First-principles data

## wurtzite-structure ZnO with 25% of its cation sites occupied by Ca, (0001) thin film, in-plane biaxial strain 0%, one Zn$_{36}$Ca$_{12}$O$_{48}$ quasirandom supercell, homogeneous ferroelectric switching along the path through the planar h-BN-like configuration
r2SCAN+rVV10 results
mean travel of the anions relative to the cations: 1.101 Å
effective charge of an anion over its travel: -2.03 e